Relaxed structures from a DFT study of a Si dangling bond (backed by two Si and one Ge) near the interface of HfO2/SiO2 on Si0.5Ge0.5(001) strained to Si

They can include metastable forms and reference structures, such as a clean host or a free molecule. Learned potentials proposed many of the starting structures, and made any amorphous part.

A reaction's end (Ge40H5Hf33O130Si82, charge +1), relaxed in HSE06:
290
Lattice="10.8885 0 0 0 10.8885 0 1.0953 -0.3708 38.3968" pbc="T T T"
O 2.858 2.709 0.009
O 8.339 8.072 0.027
Si 4.034 3.828 0.175
Si 9.482 9.216 0.186
Si 4.033 9.409 0.235
Si 1.609 1.704 0.288
Si 1.955 7.053 0.284
Si 7.219 6.944 0.374
Si 7.487 1.791 0.458
Si 9.116 3.59 0.481
Si 2.839 0.062 1.51
Si 0.209 8.087 1.505
Ge 5.605 8.208 1.541
Si 8.478 0.011 1.575
Si 5.644 2.727 1.563
Si 3.021 5.46 1.575
Ge 0.084 2.768 1.69
Si 8.309 5.39 1.71
Si 4.255 1.354 2.924
Ge 1.551 9.508 2.921
Ge 1.554 4.175 2.991
Ge 4.316 6.814 3.031
Si 9.758 6.76 2.973
Ge 7.02 9.577 2.958
Ge 9.754 1.288 3.116
Ge 6.923 4.067 3.084
Si 2.918 2.722 4.313
Si 8.384 8.148 4.314
Si 5.587 0.004 4.355
Si 8.361 2.71 4.423
Si 0.174 5.462 4.429
Si 2.931 8.199 4.37
Ge 5.628 5.465 4.511
Ge 0.256 10.823 4.477
Ge 6.981 1.337 5.769
Ge 1.617 1.397 5.82
Ge 4.185 4.068 5.811
Si 9.721 4.072 5.8
Ge 1.574 6.827 5.771
Ge 7.064 6.856 5.839
Si 4.277 9.532 5.785
Ge 9.674 9.481 5.807
Si 2.958 0.002 7.198
Si 8.355 0.009 7.182
Ge 5.619 2.719 7.191
Si 11.058 2.717 7.198
Si 8.398 5.43 7.203
Si 2.903 5.484 7.205
Ge 11.077 8.144 7.224
Si 5.617 8.183 7.201
Si 9.698 1.35 8.573
Ge 4.27 1.367 8.64
Ge 1.554 4.099 8.579
Ge 7 4.098 8.607
Si 4.275 6.802 8.587
Ge 1.571 9.548 8.607
Ge 7.024 9.529 8.591
Ge 9.7 6.787 8.655
Ge 5.683 0.015 10.041
Si 11.006 -0.026 9.965
Si 8.348 2.686 9.972
Si 2.949 2.801 9.995
Si 5.599 5.443 9.992
Si 2.952 8.164 9.976
Si 8.362 8.189 10.034
Ge 11.086 5.426 10.065
Ge 1.55 1.362 11.233
Si 4.303 4.11 11.444
Ge 9.626 4.058 11.41
Ge 1.597 6.849 11.426
Ge 6.974 6.801 11.385
Ge 4.304 9.507 11.411
Si 9.69 9.535 11.441
Ge 7.041 1.383 11.502
Si 2.931 0.083 12.639
Ge 11.048 2.628 12.702
Si 2.985 5.508 12.815
Si 8.306 5.464 12.81
Si 11.058 8.184 12.798
Si 8.344 -0.06 12.909
Si 5.624 2.742 12.871
Ge 5.674 8.164 12.907
Ge 1.556 4.071 14.001
Ge 1.622 9.604 14.03
Si 4.247 1.308 14.148
Si 9.694 6.818 14.154
Ge 9.747 1.278 14.254
Ge 6.968 4.122 14.299
Ge 4.213 6.874 14.375
Ge 7.036 9.515 14.469
Si 10.898 5.216 15.331
Si 2.642 2.507 15.359
Si 0.554 0.189 15.507
Si 8.702 2.979 15.478
Si 3.274 8.789 15.518
Si 5.06 10.435 15.501
Si 5.854 5.769 15.647
Si 8.264 7.829 15.761
O 1.571 1.4 15.903
O 9.815 4.106 15.926
O 7.063 6.776 16.071
H 0.754 5.861 16.432
O 3.094 3.301 16.704
O 8.16 2.226 16.819
H 5.302 0.024 16.893
O 11.225 10.273 16.919
O 2.513 8.684 16.996
O 5.147 5.405 17.063
O 8.959 8.063 17.24
Si 1.313 9.369 17.863
Si 2.613 3.371 18.246
Si 7.882 2.726 18.327
O 6.494 3.551 18.268
O 10.069 5.91 18.319
O 1.095 3.977 18.366
Si 5.326 4.644 18.461
Si 9.825 7.499 18.499
O 11.259 8.242 18.536
O 9.254 3.474 18.8
O 2.687 1.89 18.863
O 3.837 4.197 18.945
Si 10.536 4.487 18.949
O 1.992 10.248 19.039
O 7.503 1.495 19.275
O 5.938 5.58 19.635
Si 2.089 0.766 19.833
O 9.05 7.751 19.935
O 0.589 1.28 20.206
O 6.695 10.081 20.293
O 10.753 4.715 20.525
Si 7.562 0.551 20.566
O 9.153 0.259 20.776
Si 6.397 5.19 21.136
O 2.958 0.616 21.183
Si 10.418 1.038 21.37
O 7.843 4.547 21.415
Si 9.226 7.991 21.53
Hf 6.025 8.799 21.606
O 5.302 4.16 21.777
O 6.388 6.661 21.841
O 10.381 8.952 21.934
O 7.095 1.219 21.953
O 3.28 5.775 22.001
Hf 9.742 4.474 22.129
O 10.057 2.419 22.22
O 4.183 8.246 22.232
O 7.876 8.555 22.348
O 9.347 6.58 22.386
O 2.864 3.171 22.506
Si 3.91 4.382 22.526
O 1.585 7.718 22.477
O 11.08 0.291 22.651
Si 3.043 7.202 22.701
O 5.457 10.259 22.896
Hf 3.15 1.055 23.089
Hf 0.725 9.251 23.442
O 11.298 4.82 23.47
Hf 7.602 6.639 23.638
O 2.622 9.979 23.605
Hf 6.602 0.86 23.836
O 4.909 1.943 23.892
O 1.605 1.837 24.051
O 3.865 4.61 24.182
O 6.492 5.018 24.161
Hf 10.458 1.562 24.257
O 8.427 1.998 24.326
O 8.876 4.878 24.27
O 3.37 7.219 24.376
O 5.906 7.613 24.38
Hf 4.473 9.2 24.437
Hf 1.864 3.847 24.494
Hf 10.447 6.048 25.041
O 11.484 7.846 24.983
O 8.748 7.451 25.102
O 10.662 10.631 25.051
O 6.239 10.167 25.218
Hf 7.526 3.62 25.337
Hf 5.065 5.932 25.316
O 3.731 0.35 25.401
O 11.021 3.081 25.58
O 6.594 1.691 25.849
O 1.394 5.5 25.779
Hf 4.558 2.205 26.017
O 2.733 3.024 26.219
O 5.61 4.024 26.273
Hf 2.176 7.333 26.324
O 3.729 8.789 26.345
O 6.716 6.291 26.666
O 3.775 6.042 26.838
O 8.637 9.777 26.84
O 9.805 6.011 26.925
Hf 6.857 -0.23 27.067
Hf 8.324 7.593 27.094
Hf 10.556 10.447 27.094
O 1.481 0.789 27.187
O 8.007 3.769 27.239
O 1.304 9.136 27.196
Hf 3.05 10.488 27.224
O 9.953 1.471 27.366
Hf 0.959 2.728 27.466
O 4.714 0.923 27.676
O 6.537 8.844 27.9
Hf 6.529 4.933 28.218
O 10 7.939 28.348
O 1.949 6.907 28.39
O 7.28 1.15 28.506
O 10.406 3.927 28.53
O 2.256 3.804 28.646
Hf 8.892 2.511 28.691
O 4.921 3.705 28.812
Hf 3.4 5.486 28.804
O 8.05 6.179 28.877
Hf 9.981 5.873 29.051
O 5.234 6.422 29.18
O 2.802 9.716 29.198
O 10.646 10.337 29.187
Hf 0.858 8.525 29.285
Hf 5.612 1.893 29.512
O 0.942 1.881 29.685
O 7.312 3.471 29.73
Hf 5.802 8.352 29.719
O 5.419 10.487 29.983
O 3.748 1.512 30.219
Hf 2.38 2.976 30.511
O 11.079 6.955 30.451
O 9.286 1.881 30.588
O 2.913 5.129 30.704
O 7.402 8.239 30.729
Hf 3.622 10.381 30.843
Hf 10.908 0.499 30.888
O 9.56 4.647 31.111
O 0.937 9.365 31.202
O 4.448 8.493 31.252
O 5.878 2.484 31.57
Hf 7.941 3.247 31.703
O 1.964 0.853 31.922
O 1.096 3.698 31.988
Si 10.613 4.495 32.309
Si 7.74 8.425 32.292
O 3.545 3.398 32.374
O 7.077 4.928 32.403
Hf 11.183 7.864 32.421
O 9.909 0.094 32.591
O 2.421 7.218 32.582
O 9.202 7.864 32.554
Hf 2.55 5.186 32.744
O 7.493 9.962 32.703
Si 4.854 2.596 32.836
O 7.858 1.728 32.961
O 11.277 5.815 32.956
O 3.22 9.846 33.039
O 6.544 7.592 33.112
O 4.261 1.124 33.207
Si 8.454 0.271 33.256
Si 2.752 0.484 33.313
O 4.751 5.976 33.307
Hf 4.072 7.976 33.26
O 9.831 3.599 33.445
Si 6.402 5.942 33.419
O 5.443 3.309 34.179
O 11.23 8.702 34.272
O 1.922 0.792 34.626
O 2.486 5.156 34.745
O 7.228 5.8 34.83
O 8.36 0.128 34.887
Si 10.036 3.44 35.087
O 3.345 7.647 35.154
O 11.545 2.884 35.454
O 8.791 2.596 35.626
O 9.765 4.98 35.615
O 9.236 7.475 35.582
O 3.512 2.512 35.667
Si 5.135 2.783 35.709
Si 2.526 6.401 35.734
Si 10.7 8.18 35.664
O 6.236 1.572 35.831
Si 1.99 1.927 35.787
Si 8.487 6.046 35.811
H 11.134 5.962 35.831
Si 7.85 1.282 35.894
O 11.698 6.778 35.901
O 5.454 3.778 36.962
O 10.942 9.105 36.967
O 1.907 1.203 37.227
O 2.759 5.932 37.248
O 7.912 5.93 37.307
O 8.182 0.804 37.384
H 5.72 9.586 37.381
H 10.657 3.63 37.532
O 4.014 7.911 38.209

A reaction's end (Ge40H5Hf33O130Si82, charge +1), relaxed in HSE06:
290
Lattice="10.8885 0 0 0 10.8885 0 1.0953 -0.3708 38.3968" pbc="T T T"
O 2.756 2.781 0.068
O 8.294 8.138 0.076
Si 9.454 9.271 0.132
Si 3.975 3.859 0.166
Si 1.984 7.09 0.219
Si 4 9.512 0.238
Si 1.54 1.733 0.292
Si 7.129 7.047 0.322
Si 7.342 1.699 0.469
Si 8.888 3.553 0.802
Si 0.2 8.104 1.423
Si 2.788 0.115 1.538
Si 5.547 2.702 1.546
Ge 5.555 8.286 1.541
Si 8.469 0.014 1.596
Si 3.013 5.509 1.565
Ge 10.913 2.801 1.733
Si 8.257 5.545 1.689
Ge 1.558 9.466 2.892
Si 4.216 1.355 2.96
Ge 6.991 3.97 3.002
Ge 1.556 4.211 2.982
Ge 4.343 6.815 3.015
Si 9.784 6.808 2.957
Ge 7.011 9.588 2.971
Ge 9.757 1.249 3.154
Si 2.899 2.742 4.321
Si 8.394 8.168 4.314
Si 5.579 0.008 4.367
Si 0.167 5.478 4.42
Si 2.95 8.183 4.367
Si 8.386 2.677 4.456
Ge 5.695 5.459 4.459
Ge 0.295 10.783 4.475
Ge 6.969 1.336 5.787
Ge 1.616 1.396 5.82
Ge 4.223 4.076 5.777
Si 9.728 4.082 5.802
Ge 1.575 6.833 5.768
Ge 7.094 6.851 5.828
Si 4.275 9.529 5.787
Ge 9.682 9.488 5.816
Si 2.96 0.004 7.2
Si 8.361 0.012 7.189
Ge 5.614 2.725 7.201
Si 11.06 2.714 7.196
Si 8.408 5.429 7.212
Si 2.929 5.494 7.183
Ge 11.079 8.144 7.231
Si 5.62 8.171 7.189
Ge 4.274 1.361 8.645
Si 9.703 1.353 8.579
Ge 1.582 4.093 8.559
Ge 7.004 4.099 8.61
Si 4.285 6.802 8.587
Ge 1.576 9.55 8.611
Ge 7.035 9.515 8.583
Ge 9.713 6.782 8.663
Ge 5.693 0.004 10.035
Si 11.01 -0.026 9.969
Si 8.352 2.686 9.976
Si 2.956 2.796 9.998
Si 5.604 5.443 9.997
Si 2.959 8.165 9.976
Si 8.37 8.182 10.038
Ge 11.109 5.416 10.057
Ge 1.554 1.362 11.237
Si 4.308 4.107 11.447
Ge 9.639 4.055 11.407
Ge 1.607 6.845 11.425
Ge 6.979 6.798 11.391
Ge 4.312 9.505 11.412
Si 9.695 9.532 11.443
Ge 7.047 1.377 11.501
Si 2.938 0.081 12.641
Ge 11.052 2.624 12.708
Si 2.991 5.505 12.819
Si 8.316 5.46 12.811
Si 11.065 8.178 12.797
Si 8.348 -0.066 12.912
Si 5.629 2.736 12.872
Ge 5.679 8.162 12.912
Ge 1.561 4.069 14.004
Ge 1.629 9.599 14.026
Si 4.252 1.306 14.151
Si 9.7 6.815 14.156
Ge 9.75 1.272 14.255
Ge 6.974 4.116 14.299
Ge 4.218 6.871 14.379
Ge 7.041 9.511 14.474
Si 10.903 5.213 15.336
Si 2.644 2.504 15.365
Si 0.556 0.179 15.507
Si 8.704 2.97 15.485
Si 3.277 8.786 15.522
Si 5.064 10.432 15.505
Si 5.856 5.762 15.652
Si 8.271 7.823 15.766
O 1.573 1.391 15.89
O 9.818 4.1 15.917
O 7.068 6.769 16.059
H 0.76 5.858 16.435
O 3.087 3.295 16.708
O 8.163 2.214 16.818
H 5.309 0.024 16.894
O 11.227 10.263 16.912
O 2.513 8.681 16.993
O 5.146 5.403 17.062
O 8.964 8.057 17.238
Si 1.313 9.365 17.869
O 6.491 3.544 18.242
Si 7.878 2.718 18.33
Si 2.608 3.365 18.256
O 10.069 5.903 18.312
O 1.091 3.974 18.365
Si 5.328 4.638 18.464
Si 9.826 7.49 18.507
O 11.261 8.233 18.53
O 9.251 3.47 18.789
O 2.681 1.883 18.866
O 3.836 4.192 18.941
Si 10.531 4.482 18.959
O 1.993 10.248 19.035
O 7.491 1.49 19.274
O 5.946 5.567 19.632
Si 2.088 0.761 19.847
O 9.046 7.747 19.931
O 0.585 1.27 20.211
O 6.688 10.074 20.29
O 10.746 4.71 20.529
Si 7.555 0.543 20.568
O 9.149 0.257 20.762
Si 6.399 5.185 21.141
O 2.959 0.607 21.188
Si 10.409 1.032 21.375
O 7.842 4.533 21.406
Si 9.223 7.987 21.532
Hf 6.02 8.799 21.617
O 5.298 4.158 21.773
O 6.394 6.659 21.834
O 10.386 8.943 21.919
O 7.094 1.21 21.953
O 3.276 5.767 21.997
Hf 9.736 4.466 22.143
O 10.051 2.414 22.218
O 4.176 8.237 22.211
O 7.877 8.558 22.348
O 9.337 6.574 22.379
O 2.865 3.161 22.505
Si 3.907 4.376 22.528
O 1.582 7.71 22.473
O 11.061 0.28 22.656
Si 3.041 7.195 22.697
O 5.441 10.262 22.896
Hf 3.153 1.047 23.104
Hf 0.72 9.24 23.444
O 11.296 4.813 23.47
Hf 7.6 6.64 23.645
O 2.614 9.968 23.602
Hf 6.598 0.857 23.842
O 4.91 1.946 23.894
O 1.599 1.828 24.047
O 3.86 4.608 24.182
O 6.491 5.018 24.155
Hf 10.453 1.551 24.269
O 8.423 1.994 24.324
O 8.874 4.873 24.264
O 3.371 7.217 24.37
O 5.904 7.615 24.371
Hf 4.466 9.199 24.442
Hf 1.86 3.838 24.499
Hf 10.446 6.039 25.049
O 11.482 7.835 24.979
O 8.749 7.446 25.103
O 10.658 10.62 25.054
O 6.236 10.165 25.213
Hf 7.52 3.616 25.338
Hf 5.062 5.929 25.316
O 3.727 0.345 25.387
O 11.019 3.075 25.582
O 6.592 1.686 25.849
O 1.394 5.492 25.779
Hf 4.555 2.202 26.025
O 2.729 3.015 26.217
O 5.605 4.018 26.263
Hf 2.175 7.325 26.329
O 3.727 8.784 26.343
O 6.717 6.279 26.658
O 3.773 6.036 26.835
O 8.63 9.772 26.839
O 9.805 6.001 26.927
Hf 6.849 -0.236 27.069
Hf 8.321 7.587 27.099
Hf 10.548 10.435 27.104
O 1.474 0.782 27.184
O 8.003 3.759 27.237
O 1.299 9.128 27.192
Hf 3.039 10.482 27.224
O 9.947 1.462 27.365
Hf 0.953 2.719 27.477
O 4.705 0.913 27.67
O 6.527 8.832 27.881
Hf 6.527 4.925 28.22
O 9.995 7.936 28.34
O 1.952 6.902 28.388
O 7.274 1.144 28.503
O 10.4 3.918 28.534
O 2.255 3.789 28.647
Hf 8.887 2.5 28.697
O 4.922 3.691 28.8
Hf 3.395 5.473 28.812
O 8.047 6.172 28.874
Hf 9.979 5.866 29.057
O 5.234 6.407 29.172
O 2.79 9.718 29.187
O 10.64 10.33 29.189
Hf 0.852 8.515 29.291
Hf 5.607 1.883 29.519
O 0.933 1.875 29.691
O 7.309 3.464 29.734
Hf 5.792 8.343 29.704
O 5.415 10.493 29.967
O 3.743 1.515 30.227
O 11.077 6.944 30.44
Hf 2.369 2.977 30.528
O 9.273 1.862 30.59
O 2.902 5.114 30.701
O 7.402 8.225 30.695
Hf 3.617 10.374 30.834
Hf 10.906 0.488 30.896
O 9.561 4.624 31.125
O 4.438 8.493 31.214
O 0.934 9.363 31.202
O 5.878 2.474 31.579
Hf 7.943 3.236 31.708
O 1.96 0.854 31.927
O 1.093 3.686 32.014
Si 10.612 4.488 32.329
Si 7.742 8.422 32.257
O 3.544 3.4 32.382
O 7.091 4.914 32.41
Hf 11.188 7.865 32.449
O 9.2 7.868 32.528
O 9.909 0.095 32.605
O 2.43 7.218 32.578
O 7.487 9.966 32.639
Si 4.849 2.596 32.839
Hf 2.546 5.195 32.774
O 7.86 1.725 32.984
O 11.27 5.818 32.952
O 3.233 9.848 33.018
O 6.544 7.595 33.079
Si 8.441 0.254 33.244
O 4.256 1.131 33.233
Si 2.753 0.476 33.312
O 4.768 5.962 33.275
Hf 4.096 7.966 33.254
Si 6.414 5.947 33.41
O 9.835 3.595 33.473
O 5.438 3.298 34.192
O 11.231 8.694 34.264
O 1.918 0.786 34.628
O 2.482 5.223 34.746
O 7.243 5.835 34.818
O 8.29 0.056 34.87
Si 10.013 3.417 35.112
O 3.471 7.655 35.127
O 11.517 2.862 35.527
O 8.825 2.481 35.646
O 9.325 7.427 35.597
O 3.5 2.494 35.703
Si 5.122 2.764 35.706
O 9.653 4.87 35.719
Si 2.519 6.484 35.744
Si 10.812 8.121 35.694
Si 1.969 1.916 35.789
Si 8.515 6.045 35.804
Si 7.829 1.22 35.878
O 6.221 1.552 35.855
O 11.903 6.997 36.094
O 10.837 9.206 36.946
O 5.441 3.75 36.974
O 1.881 1.185 37.239
O 2.997 5.932 37.203
O 7.845 6.013 37.29
O 8.15 0.729 37.385
H 11.399 4.869 37.431
H 5.714 9.691 37.403
H 11.855 4.471 37.867
O 3.986 8.018 38.234
